DFT results

According to PET-OMat-S (machine-learned potential), TiSi3O8 (R3m) has an atomic volume of 19.0 A^3/atom.